crystal, symmetry, case, functional, remark, result
polar orthorhombic (Pca21) Hf0.5Zr0.5O2 with Zn on 6.25% of the cation sites and W on 6.25% of the cation sites, -, "stress-free, one quasi-random Hf14Zr14Zn2W2O64 cell, uniform polarization reversal through the tetragonal structure", r²SCAN, the same calculation in r2SCAN+rVV10 missed its lab check; real films switch at far lower fields, "intrinsic coercive field for forward switching, from the steepest slope of the energy path 9.3 MV/cm; E_c,int from the path's maximum slope, backward direction 12.1 MV/cm"
a-Si3N4 with coverages of 4.3 nm⁻² for F and 4.3 nm⁻² for NH, -, "etch step (*N)3SiF + HF(g) + HF(g) → (*N)2SiF2 + *NH + HF(g) (HF breaking the Si-N back bond, with a second HF as the proton's relay), reacting Si: initial d(Si-F) = 1.58 Å, d(Si-N) = 1.73, 1.77, 1.80 Å, 1.80 Å bond broken, 1.16 nm² supercell", r²SCAN+rVV10, "one patch of a glass that a learned potential made; one site of one small amorphous model; the surface is metastable, as it has a lower form", ΔZPE‡ (relative to the adsorbed state) -0.01 eV; zero-point vibrational energy (ZPVE) contribution to the transition state energy relative to isolated reactants 0.14 eV; zero-point energy correction to the co-adsorption energy of the two reactant molecules 0.14 eV
clean (111) surface of copper, -, "I atom (bonded to 3 Cu of the surface; one of 3 alike) of reacted SbI3 (split into Sb (on Cu) and 3 × I (on Cu)), θ = 1.14 nm⁻²", PBEsol ΔSCF on r²SCAN+rVV10 geometries, not checked against measurements; other products may be lower, I 3d5/2 binding energy shift relative to I bonded to Sb in gas-phase SbI3 (work function of the adsorbate-free surface added) -1.81 eV
"ZnO in the flat-layer P6_3/mmc-type hexagonal structure (planarity imposed), cation sites 12.5% occupied by Al and 6.25% vacant for charge neutrality", -, "stress-free, Zn39Al6O48 SQS supercell, one configuration", LDA, not checked against measurements, energy relative to the wurtzite-type (B4) structure 61.9 meV per formula unit
Sc in place of one Ru atom in the top plane of the Al/Ru-terminated RuAl(110) surface, -, -, rev-vdW-DF2, this method missed its lab check on pure metals, substitutional energy of Sc at the Ru site (μ_Sc and μ_Ru from the pure solids) -1.17 eV; energy of segregation from the corresponding site 4.2 Å deep to this site (negative if favorable) -1.44 eV
gaseous HfCl2(OMe)2, -, name: dichlorodimethoxohafnium, binary-encounter-Bethe (BEB) theory on Hartree-Fock orbitals with an ωB97M-V threshold, not checked against measurements, "k_ion (Maxwellian electrons, k_BT = 2 eV) 2.3e-16 m³/s; k_ion (Maxwellian electrons, k_BT = 3 eV) 2.4e-15 m³/s"
clean rutile TiO2(110), -, "ordered monolayer of the sulfonic acid C8H18O3S (R-SO3H → RSO3* + H*, R = octyl, H* on a surface anion), coverage 3.49 molecules nm⁻², 2 per surface cell", rev-vdW-DF2, not checked against measurements; sensitive to the slab's thickness, "average reaction energy per adsorbate (uncoated surface and gas as reference, negative = favourable) -2.47 eV; area-normalised energy of reaction between the uncoated substrate and the vapour (negative when exothermic) -8.6 eV/nm²"
CoSi2, No. 225, "point defect Bi(Co), element-rich limits at μ_i = μ_i(pure element) or where a vacancy formation energy reaches zero, other compounds neglected", RPBE on r²SCAN geometries, not checked against measurements, "solution energy of Bi under Co-rich conditions, relative to bulk Bi 5.02 eV; solution energy of Bi under Si-rich conditions, relative to bulk Bi 3.78 eV"
monoclinic HfO2, No. 14, "point defect Be(Hf), charge -1, spin 1/2, about C1 symmetry, nucleus: O with 3 Hf at 2.11 to 2.24 Å and 1 O at 2.19 Å, with the most spin", HSE, this charge is never the stable one, principal component of A(¹⁷O) with the smallest absolute value 65.4 MHz; ¹⁷O HFC principal value A_ii (second largest in magnitude) 65.7 MHz; oxygen-17 hyperfine interaction tensor eigenvalue farthest from zero -247 MHz; core-polarisation term of the isotropic ¹⁷O HFCC 89.5 MHz
p(2×2) asymmetric-dimer phase of clean Si0.5Ge0.5(100), -, "F atom (bonded to Si of the surface; one of 2 alike) of reacted F2 (split into 2 × F (on Si)), θ = 0.82 nm⁻²", r²SCAN+rVV10, one random arrangement of the alloy; other products may be lower, length of the F-Si bond to the substrate 1.61 angstrom; vertical offset Δz from the highest non-H atom of the pre-adsorption surface 1.1 angstrom
In-Ga-O in the amorphous phase (In:Ga at. ratio 1:5), -, "O atom (bonded to 1 In and 2 Ga; 3.01 Å from the defect) at an O vacancy (charge 0; the missing O was bonded to 1 In and 2 Ga; nearest metals Ga at 1.5 Å, Ga at 1.7 Å, In at 2.2 Å, Ga at 3.5 Å and Ga at 3.6 Å)", r²SCAN, not checked against measurements; a learned potential made the glass; with the core hole its sign may differ, "O 1s binding energy shift in the initial-state approximation, relative to the O mean in the pristine film -0.41 eV; initial-state O 1s core-level shift (CLS) from the same atom's binding energy in the pristine structure 0.04 eV"
C, Fd-3m, "Hf on C's site, in its lowest form at each charge", r²SCAN, -, "lowest eigenvalue of the elastic dipole tensor in charge state 0 (positive for lattice expansion) 21.3 eV; intermediate principal elastic dipole component, charge 0 (sign convention: positive = expansive) 57.0 eV; P_1 in the 0 charge state (elastic dipole principal values ordered P_1 ≥ P_2 ≥ P_3, positive for dilatation of the crystal) 57.0 eV"
interstitial H in amorphous In-Ga-Zn oxide (In:Ga:Zn = 1:3:6), -, "154-atom sample no. 5, Fermi level at the conduction band minimum, against ½H2", HISS, a learned potential made the glass; not checked against measurements; includes a lasting rearrangement of the glass, "defect formation energy at the lowest-energy site (q = -1, OH beside two trapped electrons) -0.14 eV"
galena (PbS), No. 225, point defect Al(i), DD-RSH-CAM, a further charge may be stable; a lower state may be missing; this method missed its lab check, "maximum stable charge state, q_max 3 e; minimum stable charge state 0.00 e"
reaction Ti(CH3)Cl3* + Si* → Ti(CH3)Cl2* + SiCl* on Si-terminated C54-TiSi2(111) precovered with 8.8 Si per nm², -, cell cross-section 1.36 nm^2, rev-vdW-DF2, "the barrier may be too low, as DFT didn't follow the whole path; DFT didn't follow the whole path", "stretched Ti-Cl bond length in the TS geometry (bond breaking) 2.35 angstrom; chlorine-silicon distance in the activated complex (bond being formed) 2.59 angstrom; transition-state imaginary-mode wavenumber with immobile slab atoms, sign dropped 54 cm⁻¹; total net Bader charge of the adsorbed species in the TS geometry 0.00 e; zero-point energy correction to the forward activation energy -0.01 eV"
Ru substituting for Al at the coincidence interface of NiAl(110) with Si-terminated 3C-SiC(111), -, "one solute atom per 1.16 nm², matched at 10:14 surface cells, rotated by 10.9°, SiC strained by 1.4% and -0.6%", RPBE, "the same calculation in r2SCAN missed its lab check; an idealized interface, with no sites tried inside the SiC", "Rice-Wang change in work of separation per solute atom, solute on the NiAl fracture surface (negative if embrittling) 0.44 eV"
Ga-Zn-O in the amorphous phase (Ga:Zn at. ratio 1:1), -, "O atom (neighbours Ga at 1.80 Å (which has 4 O), Zn at 1.95 Å (4 O), Zn at 1.98 Å (4 O); 3.4 Å from the defect) at an O vacancy (charge 0; the missing O was bonded to 2 Ga and 1 Zn; nearest metals Ga at 1.5 Å, Ga at 1.7 Å, Zn at 2.5 Å, Ga at 3.5 Å and Ga at 3.8 Å)", r²SCAN with a full core hole, such values missed their lab check; a learned potential made the glass, "O K-edge XANES onset shift (same atom, with defect minus without) -0.35 eV; ΔE_centroid (O K-edge XAS, relative to the same atom without the defect) 0.15 eV"
amorphous In-Ga oxide (In:Ga = 1:2), -, "Ga atom (bonded to 4 O at 1.80 to 1.92 Å), defect-free, quenched sample 4", r²SCAN, such values missed their lab check; a learned potential made the glass, ⁷¹Ga NMR quadrupolar coupling parameter C_Q -30.9 MHz; EFG tensor asymmetry 0.88
GaInO4Zn, No. 10, "N(O)–Li(Zn), ordered-cation cell, O site, neighbours 2 Ga + 2 Zn, d_avg = 2.03 Å, M = 2 μB (q = +2), M = 1 μB (q = +1), metastable at q = +2", HISS, one charge is never the lowest (negative U); such values missed their lab check, "E_rel (q = +2, from the q = +1 geometry) 1.57 eV; Huang–Rhys factor S for relaxation in charge state +2 from the geometry of charge state +1 62; 1D effective phonon energy ħΩ, charge +2, +2/+1 CCD 22 meV; E_rel (q = +1, from the q = +2 geometry) 1.70 eV; Huang–Rhys factor S for relaxation in charge state +1 from the geometry of charge state +2 52; 1D effective phonon energy ħΩ, charge +1, +2/+1 CCD 30 meV"
bare Mo(110), -, "Co atom (bonded to H and 4 C, and to 3 Mo of the surface) of intact adsorbed dicobalt hexacarbonyl tert-butylacetylene, coverage 0.65 per nm²", PBEsol ΔSCF on r²SCAN+rVV10 geometries, "its lab check passed, but had no case like this; partly dissociated, with a bond stretched by over 18%; its calibration, in a metal, may not carry over; less sure for a transition metal in a compound", "binding energy of the Co 2p3/2 photoemission line (zero at the Fermi level, calibrated using one measured line) 779.31 eV"
α-cristobalite SiO2(101) surface with 4.9 single silanol groups per nm², -, "surface O atom (bonded to Si, and to Sb of the adsorbate; 0.4 Å below the adsorbate-free surface's top heavy atom) beside the adsorbed product of the step O-Sb(NMe2)2* + H2S → O-Sb(NMe2)(SH)* + HNMe2 (earlier: Sb(NMe2)3 binds at O-H and loses NMe2 as HNMe2), θ = 0.61 nm⁻²", r²SCAN ΔSCF on r²SCAN+rVV10 geometries, "its lab check passed, but had no case like this; the product may have lower forms", "O 1s CLS in the initial-state approximation, relative to the substrate peak -0.34 eV"
bilayer of GaSe-type GaInS2 (S-Ga-In-S from the bottom) on SnSe2 midway between AbC AbbA and AbC BccB stacking, -, "site letters run upward, cations lowercase and anions uppercase, layers constrained to equal in-plane lattice constants", HSE06-D3(BJ) on r²SCAN+rVV10 geometries, not checked against measurements, electrostatic potential difference (vacuum above minus vacuum below) -341.9 mV
amorphous WO3 network, -, "reaction W-O + HBr → W-Br + H-O of one molecule with one W-O bond, at one 1.7 Å bond picked for a low transition state, with the attacked W bonded to 5 O, and the leaving O to 1 W", r²SCAN+rVV10, "a learned potential made the glass; its cells are open ones, with large voids; rough, as the saddle's unstable mode wasn't resolved; the attacked bond doesn't fully break", ΔE_ZPE at the TS (vs. free gas + empty glass) 0.02 eV
"OH/H-terminated Ge(100)-(2×1) (one of each per dimer, all OH on the same side of the dimer row)", -, "C atom (in C2H5Zn; bonded to 2 H, C and Zn) of the adsorbed product of the step O-H* + ZnEt2 → O-ZnEt* + C2H6, θ = 0.78 nm⁻²", r²SCAN ΔSCF on r²SCAN+rVV10 geometries, not checked against measurements; the product may have lower forms, "core-level binding-energy shift of C 1s with respect to C bonded to 2 H, C and Zn in ZnEt2 vapor -1.03 eV; C 1s core-level binding energy shift, initial-state term, relative to C bonded to 2 H, C and Zn in diethylzinc vapor 0.33 eV; final-state (screening) part of the C 1s shift (relative to C bonded to 2 H, C and Zn in gaseous ZnEt2) -1.36 eV"